Simulation summary

r2SCAN meta-GGA run on Na₃EuTi₂Nb₂O₁₂ [P1], recoil-free γ-ray resonance absorption by europium-151 finished: δ(Eu) relative to EuF₃ = 0.5 mm/s
r2SCAN meta-GGA run on SrEu₂NpO₆ [C2/m], recoil-free γ-ray resonance absorption by europium-151 finished: δ(Eu) relative to EuF₃ = -6.3 mm/s
r²SCAN+rVV10 run on BaEuI2F2 [P4mm], 151Eu Mössbauer spectrum finished: δ(Eu) relative to EuF₃ = -14.9 mm/s, nuclear quadrupole coupling constant of europium = 14.02 mm/s, V_zz at the Eu nucleus = 11.2 ×10²¹ V/m², η of the EFG at Eu = 0.00
r2SCAN meta-GGA run on EuPd₃B [Pm3̄m], recoil-free γ-ray resonance absorption by europium-151 finished: δ(Eu) relative to EuF₃ = -5.0 mm/s, nuclear quadrupole coupling constant of europium = 0.00 mm/s
r²SCAN+rVV10 run on Fr₂NaEuBr₆ [Fm3̄m], recoil-free γ-ray resonance absorption by europium-151 finished: δ(Eu) relative to EuF₃ = -0.9 mm/s
r2SCAN meta-GGA run on EuZn [Pm3̄m], recoil-free γ-ray resonance absorption by europium-151 finished: δ(Eu) relative to EuF₃ = -5.9 mm/s, nuclear quadrupole coupling constant of europium = -2.69 mm/s, V_zz at the Eu nucleus = -2.14 ×10²¹ V/m², η of the EFG at Eu = 0.00
r²SCAN+rVV10 run on EuHgSnS₄ [Ama2], recoil-free γ-ray resonance absorption by europium-151 finished: δ(Eu) relative to EuF₃ = -12.3 mm/s, nuclear quadrupole coupling constant of europium = -8.58 mm/s, V_zz at the Eu nucleus = -6.83 ×10²¹ V/m², η of the EFG at Eu = 0.41
r²SCAN+rVV10 run on EuAu₃(CN)₆·3H₂O [P6₃/mcm], recoil-free γ-ray resonance absorption by europium-151 finished: δ(Eu) relative to EuF₃ = -2.4 mm/s
r2SCAN meta-GGA run on EuNb₈O₁₄ [Pbam], recoil-free γ-ray resonance absorption by europium-151 finished: δ(Eu) relative to EuF₃ = -13.6 mm/s, nuclear quadrupole coupling constant of europium = -14.63 mm/s, V_zz at the Eu nucleus = -11.6 ×10²¹ V/m², η of the EFG at Eu = 0.26
r²SCAN+rVV10 run on C7H17EuO11 [P-1], 151Eu Mössbauer spectrum finished: δ(Eu) relative to EuF₃ = 0.8 mm/s
r2SCAN meta-GGA run on EuMgCdAs₂ [P3m1], recoil-free γ-ray resonance absorption by europium-151 finished: δ(Eu) relative to EuF₃ = -11.6 mm/s, nuclear quadrupole coupling constant of europium = 0.27 mm/s, V_zz at the Eu nucleus = 0.22 ×10²¹ V/m², η of the EFG at Eu = 0.00
r2SCAN meta-GGA run on SrEuCu₂Sn₄ [Amm2], recoil-free γ-ray resonance absorption by europium-151 finished: δ(Eu) relative to EuF₃ = -11.2 mm/s, nuclear quadrupole coupling constant of europium = 5.02 mm/s, V_zz at the Eu nucleus = 3.99 ×10²¹ V/m², η of the EFG at Eu = 0.76
r²SCAN+rVV10 run on C12H12EuNaO12 [C2221], 151Eu Mössbauer spectrum finished: δ(Eu) relative to EuF₃ = 1.5 mm/s